[rev-vdW-DF2] SiCl4 adsorbed on Si-terminated NiSi2(111) precovered with 5.2 Cl per nm², 1.15 nm² cell: Bader charge on the adsorbate (net) = 0.01 e, ΔΦ_ads = -0.23 eV, harmonic ν_max of the adsorbate = 595 cm-1
[LAK on r²SCAN geometries] amorphous multicomponent oxide with In, Ga and Zn cations in a mole ratio of 2:1:2, O atom (bonded to 1 In and 2 Ga at 1.84 to 2.05 Å), defect-free, melt-quenched sample 6 (remark: such values missed their lab check; a learned potential made the glass; the sign means little, as η is near 1): ¹⁷O quadrupolar coupling constant C_Q = -3.94 MHz
[HISS] ordered Hf0.5Zr0.5O2 (space group Pc), zirconium–oxygen divacancy (V_Zr–V_O), O site, 1 Hf + 2 Zr neighbours at a mean 2.11 Å, net moment 1 μB at charge +1 and 0 μB at charge 0, metastable form at charge +1 (remark: the host also self-traps holes; from an extrapolated curve; such barriers missed their lab check, and real ones can be far lower): classical barrier to hole trapping by the defect in charge state 0, from configuration-coordinate curves = 0.00 eV
[PBEsol] polar Pca2₁ HfO2 containing In on 6.25% of cation sites together with compensating O-site vacancies on 1.56% of O sites, uniform switching with polar-spacer interchange, (111) film, ε_biax = -2%, one quasirandom Hf30In2O63 cell (remark: not checked against measurements): polarization switching barrier = 47.2 meV per formula unit, end-point energy difference of the switching path (final minus initial) at fixed dopant arrangement = 14.4 meV per formula unit, spontaneous polarisation along c, taken as half the switched charge = 53.3 μC/cm²
[transition-state theory on HSE06-D3(BJ)//r²SCAN+rVV10 with a ωB97M-V cluster correction] β-Si3N4(0001) slab with 6.0 NH2 and 6.0 NH surface sites per nm², reaction N-H* + W(NtBu)2(NMe2)2 → N-W(NtBu)(NHtBu)(NMe2)2* (addition across a double bond), computational cell spanning 1.50 nm^2 (remark: not checked against measurements): log10 surface reaction rate constant (s⁻¹, from the adsorbed state, 100 °C) = -12.2, log10 surface reaction rate constant (s⁻¹, from the adsorbed state, 200 °C) = -6.9, log10 surface reaction rate constant (s⁻¹, from the adsorbed state, 300 °C) = -3.5, log10 surface reaction rate constant (s⁻¹, from the adsorbed state, 400 °C) = -1.1
[HSE06] α-quartz SiO2, pair made of a F interstitial defect and substitutional Zr on the Si site (F_i–Zr_Si), defect charge 0, electron spin 1/2, point symmetry ~C1: total fluorine spin population = 0.22 electrons, total oxygen spin population = 0.80 electrons, total silicon spin population = -0.01 electrons, total zirconium spin population = -0.01 electrons
[RPBE//rev-vdW-DF2] NH3 adsorbed on Rh(211) precovered with 9.4 NH per nm², 1.07 nm² cell (remark: the same calculation in rev-vdW-DF2 missed its lab check on clean surfaces; it binds differently on the clean surface): change in adsorption energy relative to the clean surface (positive = weaker binding) = 0.51 eV
[HISS] tungsten substituting for gallium together with added hydrogen near the amorphous SiO2/amorphous InGaZnO4 interface, in the amorphous InGaZnO4, 0.3 Å away from interface 1 (remark: one site in one model; the passivant doesn't stay bonded at the defect; an unsure charge correction; its depth differs with its charge; not checked against measurements): passivation energy with respect to molecular H2 for EF at midgap of amorphous InGaZnO4 (exothermic < 0) = -1.90 eV
[r²SCAN with semicore states] amorphous Ga-Zn oxide (Ga:Zn = 1:1), O atom (bonded to 2 Ga and 1 Zn at 1.84 to 1.98 Å), defect-free, quenched sample 3 (remark: such values missed their lab check; a learned potential made the glass): ¹⁷O quadrupolar coupling constant C_Q = 4.38 MHz
[ωB97X-D3(BJ)] first-order saddle point on the gas-phase protolysis pathway from SiCl(CH3)2(NH2) + NH3 to SiCl(CH3)(NH2)2 + CH4, reaction path with 2S+1 = 1: r_Si–C (breaking bond) = 2.30 Å, Mayer bond order (MBO) of the Si–C bond being broken = 0.59, r_H–N (breaking bond) = 1.22 Å, Mayer bond order (MBO) of the H–N bond being broken = 0.50, length of the developing silicon–nitrogen bond = 1.85 Å, Mayer bond order of the incipient Si···N bond = 0.78
[RPBE//rev-vdW-DF2] SiH(CH3)3(ads) → SiH(CH3)2(ads) + CH3(ads) on O-covered Ru(0001), initial O coverage 9.8 atoms nm⁻², periodic surface cell of 1.02 square nanometres (remark: the barrier may be too high, as the path starts above the reactants' lowest state; the layer rearranges into a higher form than its reference, and a lower one may exist; any barrier to entering the layer is left out; DFT didn't follow the whole path): ETS relative to the gas-phase reactant = 1.79 eV
[HISS] a-In-Hf-Zn-O (In:Hf:Zn = 3:1:2) containing an H_i defect (remark: a learned potential made the glass; not checked against measurements): σ over sites of the lowest single-hop barrier, proton hopping to another O, charge +1 = 0.25 eV
[HSE06 (partly with r²SCAN force constants) + T-matrix and Boltzmann transport] ZnInGaO4 (space group R3m), Mn on In's site, ordered model, charge +1, 3 unpaired electrons, no free-carrier scattering, 1e20 defects/cm³ (remark: the same calculation in r2SCAN missed its lab check on dopants that give free carriers; the defect's scattering is probably a little low; leaves out scattering by the defect's spin or reorientation; the change in the bonds probably reaches beyond the atoms calculated; the real, disordered material conducts heat much less well): mean phonon scattering rate at 0.5 THz due solely to defect-induced IFC changes = 0.0078 ns⁻¹, mean phonon scattering rate at 1 THz due solely to defect-induced IFC changes = 0.12 ns⁻¹, mean phonon scattering rate at 1.5 THz due solely to defect-induced IFC changes = 0.71 ns⁻¹, mean phonon scattering rate at 2 THz due solely to defect-induced IFC changes = 2.3 ns⁻¹, mean phonon scattering rate at 3 THz due solely to defect-induced IFC changes = 47 ns⁻¹, mean phonon scattering rate at 4 THz due solely to defect-induced IFC changes = 40 ns⁻¹
[r²SCAN on r²SCAN+rVV10 geometries] Br-substituted 2H-WSe2 (P63/mmc, 1% of Se replaced, N_Br = 3.2×10²⁰ cm⁻³), periodically doped bulk layered solid, neutral dopants, cell held at the pristine r2SCAN+rVV10 size and shape, no spin-orbit interaction (remark: the same calculation in HSE06 missed its lab check): cc component of the optical mass tensor for undoped host bands rigidly filled to the same electron density = 0.511 m₀, Drude effective mass transverse to the c axis of the dopant-free host with the same number of electrons in rigid bands = 0.562 m₀
[rev-vdW-DF2] elementary step IrCl(CO)3* + Al* ⟶ Ir(CO)3* + AlCl* on Al-precovered Ir(111) at 11.6 Al per nm², periodic surface cell of 1.03 square nanometres (remark: this method missed its lab check on clean surfaces' barriers; the surface itself rearranges; an adsorbed state may be short-lived; it may split as it lands; the layer rearranges into a higher form than its reference, and a lower one may exist; the barrier may be too high, as the path starts above the reactants' lowest state; the search may have missed a lower arrangement of the layer; the path may rise further; only an estimate, as no saddle converged): ETS − EIS, with the reactants adsorbed separately as the initial state = 1.51 eV
[r²SCAN+rVV10] Ba-doped orthorhombic Pbcn HfO2 with 6.25% of cation sites doped and charge-compensating O vacancies on 3.12% of O sites, epitaxially strained to the (111) plane of the polar phase at +2% biaxial strain, in its own lowest-energy orientation, single Hf30Ba2O62 SQS (remark: not checked against measurements): total energy difference with respect to the Pca2_1 ferroelectric film = 52.6 meV per formula unit
[binary-encounter-Bethe (BEB) theory on Hartree-Fock orbitals with an ωB97M-V threshold] gaseous TiCl2Br, name: bromodichlorotitanium (remark: not checked against measurements; its ionization threshold is unsure): kiz (Maxwellian, Te = 2 eV) = 2.3e-16 m³/s, kiz (Maxwellian, Te = 3 eV) = 2.3e-15 m³/s, kiz (Maxwellian, Te = 5 eV) = 1.7e-14 m³/s
[r²SCAN+rVV10] zinc-blende-type GaN alloyed with Li and Hf at cation fractions of 4.17% and 8.33%, respectively, zero external stress, random alloy modelled by one Ga42Hf4Li2N48 SQS: cell volume divided by the number of cation sites = 23.26 Å^3
[HSE06] an O vacancy near the interface of amorphous Al2O3 on ZnO(11-20), 5.3 Å into the amorphous Al2O3 from interface 2, at a site bonded to 3 Al (remark: one site in one model): total spin magnetisation in charge state +1 = 1 μ_B, shortest Al-Al distance across the vacancy in charge state +1 = 3.16 Å, peak single-atom spin from Hirshfeld population analysis, on Al, in the +1 charge state = 0.35 μ_B
[HISS] near-interface V_O at Si(001)/SiO2, interface model 2, 1.4 Å into the Si from interface 1, total charge 0, reaction: Si-Si + HCl → Si-Cl + H-Si (remark: one path at one site in one model; may include a change elsewhere in the stack; not checked against measurements): energy barrier from the initial state to the transition state = 1.66 eV, reverse energy barrier = 1.65 eV, reaction energy = 0.01 eV
[r2SCAN] amorphous In-Ga-Zn oxide (In:Ga:Zn = 4:1:1), O atom (bonded to 3 In; 2.71 Å from the defect) at interstitial H (charge -1; as H on metal; nearest metals Ga at 1.6 Å, In at 2.8 Å, In at 3.1 Å, In at 3.3 Å and Ga at 3.3 Å) (remark: not checked against measurements; a learned potential made the glass; usually not the lowest form at this charge; without the cell's charged background, about 0.2 eV higher per unit of positive charge; with the core hole its sign may differ): initial-state oxygen 1s core-electron binding energy minus its mean value in the film without defects = -0.60 eV, initial-state contribution to the O 1s binding energy shift, referenced to the same atom with no defect present = -0.09 eV
[RPBE//rev-vdW-DF2] *Mo(NH3)I3 → *MoI3 + *NH3 on β-Mo2N(001) (Mo/N-terminated) (remark: close to its periodic image, so may depend on the cell's size; no saddle, as the path falls straight to the products; further bonds break past the saddle): barrier along the proposed path, relative to the adsorbed reactant = 0.10 eV
[PBE0-D3(BJ)/SMD//B3LYP-D4] the aqueous cleavage of the Si-N bond of Si(NH2)2(OH)-NHSiH3 (a cluster model of silicon nitride) by acid hydrolysis with H3O⁺, 4 further explicit waters, etchant at 1 mol/L, associative path (remark: this method missed its lab check): ΔG of the reactant complex vs. separated reactants (25 °C) = -27.9 kJ mol⁻¹, Gibbs free energy of the first transition state (Si-O bond formation) relative to the separated reactants at 25 °C = -3.0 kJ mol⁻¹, ΔG of the first intermediate (adduct) vs. separated reactants at 25 °C = -23.3 kJ mol⁻¹, Gibbs free energy of the second intermediate (adduct) relative to the separated reactants at 25 °C = -14.6 kJ mol⁻¹, G_rel of the 3rd intermediate (adduct, T = 25 °C, zero at isolated reactants) = -70.1 kJ mol⁻¹, Gibbs free energy of TS4 (Si–O bond formation) relative to the separated reactants at 25 °C = -13.7 kJ mol⁻¹
[optB88-vdW on rev-vdW-DF2 geometries] adsorbate-free TiN(100), ordered monolayer of the sulfonic acid C10H5F17O3S (R-SO3H → RSO3* + ½ H2, R = 1H,1H,2H,2H-perfluorodecyl), 2.8 molecules/nm², 1 per cell (remark: not checked against measurements; noisy by about 0.05 eV): substrate work function before coating = 3.19 eV